| Crystal | Symmetry | System | Method | Density of states within about 0.2 eV of the Fermi level [states/eV per atom] | Energy relative to the unstrained cell [meV/atom] | Uniaxial stress, positive in tension [GPa] |
|---|---|---|---|---|---|---|
| TaWCrC | P-3m1 | -2.4% uniaxial strain along [0001] | LDA | 0.764 | 8.471 | -8.460 |